{"formula": "SSe5Sn2Ta", "sg": "Cm", "case": "nanosheet, 2 layers", "xc": "r2SCAN+D3(BJ)", "density of states within about 0.2 eV of the Fermi level [states/eV per atom]": 0.180}
{"formula": "AgAl (100)", "sg": "P4/nmm", "case": "5.7 Å film", "xc": "HSE06", "work function [eV]": 4.1}
{"formula": "Sr2Au4AgSn3", "sg": "P-4m2", "xc": "WC", "density of states within about 0.4 eV of the Fermi level [states/eV per atom]": 0.381}
{"formula": "GeV6W", "sg": "Pm-3", "case": "Zr_W, 1 in 4", "xc": "HISS", "density of states within about 0.4 eV of the Fermi level [states/eV per atom]": 0.489}
{"formula": "Al3RuTa2 (10-10)", "sg": "P6_3/mmc", "case": "4.4 Å film", "xc": "r2SCAN+SOC", "density of states within about 0.2 eV of the Fermi level [states/eV per atom]": 0.583}
{"formula": "AuCsSSe2 (001)", "sg": "C2/c", "case": "10.6 Å film", "xc": "LDA", "remark": "doubtful: it includes the strain energy of another functional's geometry", "surface energy [J/m2]": 0.2}
{"formula": "Cu2GaTe4Zn", "sg": "I-42m", "xc": "r2SCAN", "density of states within about 0.4 eV of the Fermi level [states/eV per atom]": 0.435}
{"formula": "Bi2GeZr6 (10-10)", "sg": "P-62m", "case": "6.6 Å film", "xc": "r2SCAN", "mean distance to the nearest neighbour [Å]": 2.821, "distance between the film's outermost nuclei [Å]": 4.689, "shortest distance between two atoms [Å]": 2.731}